Simulation summary

Q: What does r2SCAN+rVV10 give for an Ag adatom on Rh(110) (remark: this method missed its lab check on barriers; the slab's magnetism may be an artefact)?
A: The Ea for hopping along the fast-diffusion direction is 0.425 eV, the hopping barrier in the direction with the second-lowest diffusion barrier is 1.011 eV and the activation energy for adatom exchange with a surface atom is 0.976 eV.

Q: What does PBEsol (partly with r2SCAN force constants) + T-matrix give for Au replacing Ga in ZnInGaO4 (R3m) (ordered cell, neutral defect) (remark: not checked against measurements; the real, disordered material conducts heat much less well)?
A: The lowest phonon resonance frequency (sharp or broad resonance) in the scattering phase shifts is 1.3 THz.

Q: What does LAK ΔSCF on r2SCAN geometries give for an O atom (neighbours Zn at 1.92 Å (which has 4 O), In at 2.04 Å (5 O), In at 2.13 Å (6 O); 3.05 Å from the defect) at an O vacancy holding one H (charge -1; as H on metal; the missing O was bonded to 3 In and 1 Zn; nearest metals In at 1.8 Å, In at 2.3 Å, Zn at 2.7 Å, In at 3.7 Å and In at 3.8 Å) in amorphous ternary oxide containing indium and zinc in a mole ratio of 2 to 1 (remark: not checked against measurements; a learned potential made the glass; it may ionize in a larger cell; metals trap two of the electrons, and in HSE06 such forms are almost never as stable as charge +1; without the cell's charged background, about 0.2 eV higher per unit of positive charge)?
A: The ΔEB(O 1s) with respect to the pristine-film O average is -1.07 eV.

Task: estimate the rev-vdW-DF2 result for an adlayer of EtCp on Al-terminated Ni2Al3(10-11) (simulation cell of 1.93 nm² in the surface plane) (remark: not checked against measurements; a forced packing, past saturation).
Answer: ΔEf per adsorbate at 4.7 nm^-2 vs. CH4(g) and H2(g), mean 6.50 eV

Q: What does TASK on r2SCAN geometries give for R3m InGaZnO4 with W substituted for 4% of the In atoms (4.9×10²⁰ cm⁻³) (layered host with Ga and Zn in separate planes, neutral periodic dopants, undoped r2SCAN lattice kept, Wyckoff site symmetry 3m, no SOC) (remark: the same calculation in HSE06 missed its lab check; dopant states pin the Fermi level, so the carrier count is an estimate)?
A: The optical effective mass along the c axis (undoped host, rigid bands, same electron concentration) is 0.317 mₑ and the free-carrier optical mass for light polarized perpendicular to c (rigid-band host, equal electron concentration) is 0.318 mₑ.

Q: What does r2SCAN+rVV10 give for one He atom in amorphous MgSiO3 (at one cell's bottleneck, in a ring of 2 Mg, 3 Si and 5 O atoms, centred 1.82 Å from the nearest atom of the undisturbed glass, closest contact He to Mg 1.88 Å) (remark: a learned potential made the glass)?
A: The diffusion jump length λ is 6.0 Å, the Δr_max of the glass atoms (initial to final state of the jump) is 0.3 Å, the hopping barrier for that one jump from its shallower minimum, using coarser settings is 0.10 eV and the migration energy Em for that individual jump from its deeper side, computed with coarser settings is 0.79 eV.

Task: estimate the DFT-PBEsol result for rock salt Zn0.67Mg0.33O with Be on 4.17% of the cation sites (stress-free, one quasi-random Zn30Mg16Be2O48 cell) (remark: the same calculation in r2SCAN+rVV10 missed its lab check).
Answer: total energy difference with respect to the wurtzite phase 103.4 meV per formula unit

Task: estimate the LAK on r2SCAN geometries result for the Ia-3 phase of In2O3 with cerium incorporated at 3.12% of its indium sites (9.5×10²⁰ dopants per cm³) (neutral dopant in a periodic supercell, site coordinated by 6 O, undoped r2SCAN lattice parameters, site symmetry 2, without SOC) (remark: not checked against measurements; another form is close in energy, and other methods may prefer it; dopant states pin the Fermi level, so the carrier count is an estimate).
Answer: EF − EC 0.635 eV

Task: estimate the harmonic transition-state theory on optB88-vdW//rev-vdW-DF2 result for the reaction Ru(dmpd)2* → Ru(dmpd)* + dmpd* on Ru(0001) precovered with 5.0 H per nm² (1.59 nm² cell, dmpd: 2,4-dimethylpentadienyl) (remark: the same calculation in rev-vdW-DF2 missed its lab check on clean surfaces' barriers; the barrier may be far too high, as the path may not begin at the reactant's lowest pose; the search may have missed a lower arrangement of the layer; DFT didn't follow the whole path; the saddle is mainly another motion than the bond's breaking; may be too fast, as any rise to the separated fragments isn't counted).
Answer: log10 kf(200 °C) in s⁻¹ 4.1, log10 kf(300 °C) in s⁻¹ 5.6 and log10 kf(400 °C) in s⁻¹ 6.7

Task: estimate the DFT (r2SCAN) result for an O atom (bonded to 2 In and 1 Ga; 3.34 Å from the defect) at an O vacancy (charge 0; the missing O was bonded to 3 Ga; nearest metals Ga at 1.6 Å, Ga at 2.5 Å, Zn at 2.6 Å, Ga at 2.6 Å and Ga at 3.3 Å) in amorphous multicomponent oxide with In, Ga and Zn cations in a mole ratio of 1:3:2 (remark: not checked against measurements; a learned potential made the glass; with the core hole its sign may differ).
Answer: initial-state ΔBE(O 1s) vs. the O mean in the defect-free film -0.45 eV and defect-induced initial-state shift in the O 1s binding energy of the same atom 0.10 eV

Q: What does r2SCAN+rVV10 give for SiH2I2 adsorbed on Si0.5Ge0.5(100)-(2×1), with one Cl on each dimer atom (coverage 0.82 per nm², intact) (remark: not checked against measurements; one random arrangement of the alloy; at best metastable, as a reacted form is lower in r2SCAN+rVV10)?
A: The ΔE_ads (negative means binding) is -0.33 eV.

Task: estimate the r2SCAN on HSE06 geometries result for Cd on Si's site in beta-Si3N4 (P63/m) (charge 0, spin 1, about Cs symmetry, nucleus: Cd with 4 N at 2.03 to 2.13 Å, part of the defect, 2.1 Å from the atom with the most spin).
Answer: Voronoi spin population of the atom 0.041 electrons

Task: estimate the DFT (r2SCAN) result for Cu solute in Mo3Si (Pm-3n) (rich limits from the elemental reference phases or the onset of spontaneous vacancy formation, neglecting secondary compound phases) (remark: this method missed its lab check; this route is in doubt).
Answer: activation energy for Mo-vacancy-mediated diffusion at equilibrium under Mo-rich conditions, referenced to the most stable site 5.76 eV and equilibrium activation energy Q for diffusion via Mo vacancies in the Si-rich limit, measured from its lowest-energy site 3.55 eV

Q: What does DD-PBE0 on HSE06 geometries give for Nb at a substitutional site in cubic diamond (C) (charge -1, spin 1, about Td symmetry, nucleus: C with 4 C at 1.52 to 1.54 Å, 5.07 Å from the atom with the most spin, mean of 12 alike)?
A: The isotropic ¹³C hyperfine coupling constant is 1.49 MHz, the ¹³C anisotropic hyperfine parameter b (A∥ = a + 2b) is 0.10 MHz and the Voronoi spin population of the atom is 0.001 electrons.

Task: estimate the result of a mean-field microkinetic model on optB88-vdW//rev-vdW-DF2 (worse than guessing on published processes) for NiSi thermal ALD (Ni(acac)2 → SiCl4 → H2) on Ni/Si-terminated NiSi(111) (doses: 10 Pa for 2 s then 100 Pa for 10 s then 100 Pa for 10 s, with 5 s purges, acac: acetylacetonate) (remark: this model missed its lab check; growth from the precursor alone may be false; the model has no sink for the precursor's carbon, so any that stays limits growth; saturation is unsure, as dense layers rebuild the surface; no growth of NiSi, with solid SiO2 favoured; that may be false, as this functional puts deposition too far uphill).
Answer: net Ni growth per cycle at 300 °C 0.012 atoms/nm² and net Si growth per cycle at 300 °C 0.0092 atoms/nm²

Q: What does PBEsol ΔSCF on r2SCAN+rVV10 geometries give for a Cl atom (in Cl3Ge; bonded to Ge) of reacted GeCl4 (split into Cl3Ge (on Hf and O) and Cl (on Hf)) on clean (-111) face of HfO2 in the monoclinic phase (surface coverage 0.76 nm⁻²) (remark: its lab check passed, but had no case like this; other products may be lower)?
A: The Cl 2p3/2 BE (vs. E_vac of the adsorbate-free surface, one-point calibration to experiment) is 205.59 eV.

Task: estimate the RPBE//rev-vdW-DF2 result for the SiH3Cl* → SiH3* + Cl* step on TaSi2(10-12) with Si termination and 9.2 Cl per nm² preadsorbed (simulation cell of 1.53 nm² in the surface plane) (remark: the layer has a lower arrangement that the search missed; the barrier may be too high, as the path starts above the reactants' lowest state; the surface itself rearranges; counts from the reactant's rearranged layer; the top may be too high, as its layer is in a higher form than the reactant's; may include a further rebuilding of the surface; the layer is metastable; it binds differently on the clean surface).
Answer: transition-state energy relative to that on the clean surface, both referenced to the gas phase 4.09 eV

Task: estimate the LAK on r2SCAN geometries result for an H atom (of a hydroxyl; nearest O at 0.981 and 2.06 Å; its O has Ga at 1.84 Å (which has 4 O), Zn at 2.08 Å (4 O)) at interstitial H (charge +1; as a hydroxyl; nearest metals Ga at 2.4 Å, Zn at 2.5 Å, Ga at 3.0 Å, Ga at 3.1 Å and Ga at 3.2 Å) in amorphous ternary oxide containing gallium and zinc in a mole ratio of 5 to 1 (remark: such values missed their lab check, which had only other elements; a learned potential made the glass).
Answer: ²H NMR quadrupolar coupling parameter C_Q 0.250 MHz and electric field gradient asymmetry parameter 0.05

Q: What does PBE0-D3(BJ)//ωB97X-D3(BJ) give for the gas-phase abstraction reaction between Rh(EtCp)(CO)2 and CH3 yielding Rh(cyclo[C(CH2CH2)CHCHCHCH])(CO)2 plus CH4 (remark: the same calculation in ωB97M-V missed its lab check on activation energies)?
A: The ΔH‡ (298 K, doublet path, vs. separated reactants) is 39.0 kJ/mol.

Q: What does PBEsol on r2SCAN geometries give for Ir solute in ZrN (Fm-3m) (rich limits from the elemental reference phases or the onset of spontaneous vacancy formation, neglecting secondary compound phases) (remark: not checked against measurements)?
A: The activation energy for interstitial diffusion at equilibrium under Zr-rich conditions, referenced to the most stable site is 6.64 eV and the activation energy for interstitial diffusion at equilibrium under N-rich conditions, referenced to the most stable site is 7.28 eV.

Q: What does r2SCAN+rVV10 give for Al adatom (single) on Al(111), top layer Al_3Pd in composition (remark: the added element's arrangement is assumed)?
A: The dTS(ad–Al), shortest, lowest-barrier hop is 2.58 Å, the elevation above the unadsorbed surface's outermost atom at the activated state of the easiest hop is 2.04 Å and the magnitude of the adatom's Hirshfeld spin moment at the transition state of the lowest-barrier hop is 0.00 μ_B.

Q: What does PBEsol on r2SCAN geometries give for Sc replacing Ti in TiN (Fm-3m) (remark: not checked against measurements)?
A: The dissolution energy of Sc with elemental bulk Sc and Ti as reference states is -0.22 eV.

Q: What does rev-vdW-DF2 give for Cl_ad on the (100) face of W (chlorine coverage of 1.2 nm⁻², most stable position) (remark: this method missed its lab check on pure metals)?
A: The E_ads (Cl, ref. HCl − ½ H2 gas), negative if exothermic is -2.36 eV.

Q: What does DFT (r2SCAN) give for La replacing Zr complexed with Sc replacing Hf in ordered Hf0.5Zr0.5O2 (Pc) (ferroelectric orthorhombic phase with alternating (001) planes of Hf and Zr, q = 0) (remark: such values missed their lab check)?
A: The initial-state O 1s core-level binding energy shift relative to the pristine crystal for an atom 4.0 Å from the defect center is -0.16 eV, the initial-state O 1s core-level binding energy shift relative to the pristine crystal for an atom 4.2 Å from the defect center is -0.17 eV and the initial-state O 1s core-level binding energy shift relative to the pristine crystal for an atom 5.3 Å from the defect center is 0.42 eV.

Q: What does r2SCAN+rVV10 give for SiHMe3 adsorbed on GaN(0001), with NH2 on three in four of the top Ga atoms and NH3 on the rest (non-dissociative adsorption, θ = 0.95 nm⁻²) (remark: the slab has an unscreened polarization field)?
A: The d_min(H_ads···H_surf), nonbonded is 2.26 Å.

Q: What does HSE06 ΔSCF on r2SCAN+rVV10 geometries give for a Cl atom (bonded to Si, and to Ti of the surface) of intact adsorbed Si2Cl6 on bare anatase TiO2(101) (coverage 0.86 per nm²) (remark: its lab check passed, but had no case like this; at best metastable, as a reacted form is lower)?
A: The Cl 2p3/2 BE (vs. E_vac of the adsorbate-free surface, one-point calibration to experiment) is 206.02 eV.

Task: estimate the hybrid DFT (HSE06) result for Ga_As near the interface of pseudomorphic Al0.25Ga0.75As on GaAs(001) (d = 0.9 Å from interface 1 into GaAs, NN: 4 Ga) (remark: one site in one model).
Answer: integrated spin density in charge state +1 1 μ_B, shortest interatomic distance from the Ga atom to a bonded neighbor, Ga, charge state +1 2.422 Å, IAO partial charge on Ga (charge state +1) -0.02 e and largest atomic Hirshfeld spin population, on Ga, charge state +1 0.23 μ_B

Task: estimate the hybrid DFT (HSE06) result for Si on Al's site near the interface of Al2O3 on Si(001) (2.5 Å into the amorphous Al2O3 from interface 2, the lower (001) face of Si against Al2O3, at a site bonded to 4 O) (remark: one site in one model; shallow levels aren't counted; includes a wider rearrangement of the stack).
Answer: stable charge state throughout the Si band gap 1 e

Task: estimate the DFT (r2SCAN) result for an In atom (bonded to 6 O; 3.89 Å from the defect) at interstitial H (charge +1; as a hydroxyl; nearest metals Zn at 2.5 Å, Zn at 2.5 Å, Zn at 2.6 Å, In at 2.7 Å and In at 3.2 Å) in amorphous multicomponent oxide with In, Ga and Zn cations in a mole ratio of 2:1:3 (remark: such values missed their lab check, which had only other elements; a learned potential made the glass; includes a lasting rearrangement of the glass).
Answer: C_Q(¹¹⁵In) 171 MHz and electric field gradient asymmetry parameter 0.61

Q: What does BEEF-vdW on rev-vdW-DF2 geometries give for an ordered monolayer of the phosphonic acid C6H7O3P (R-PO(OH)2 → RPO3H* + H*, R = phenyl, H* on a surface anion) on clean MgO(100) surface (packing density 3.79 molecules/nm², 2 per supercell) (remark: this kind of calculation missed its lab check; such changes were mostly too negative; protons moved, so the layer isn't quite the equation's product; the molecules pull a cation off the surface, and may etch it)?
A: The ΔΦ (vacuum level shift, no band bending) is -0.61 eV.

Task: estimate the HSE06 on r2SCAN geometries result for an O atom (bonded to 1 In and 2 Zn; 3.22 Å from the defect) at an O vacancy (charge 0; the missing O was bonded to 1 In and 3 Zn; nearest metals Zn at 1.3 Å, Zn at 1.5 Å, Zn at 2.1 Å, In at 2.6 Å and In at 3.4 Å) in amorphous In-Zn oxide (In:Zn = 1:5) (remark: such values missed their lab check; a learned potential made the glass; includes a lasting rearrangement of the glass; the sign means little, as η is near 1).
Answer: ¹⁷O QCC (C_Q) -3.24 MHz

Q: What does hybrid DFT (HSE06) give for C_O + H near the interface of amorphous HfO2 on amorphous InGaZnO4 (distance from interface 1 into the amorphous InGaZnO4: 6.1 Å) (remark: one site in one model; its depth differs with its charge; this method missed its lab check)?
A: The Fermi-contact term A_iso for Zn-67, atom of highest spin density, q = +4 is 532.0 MHz.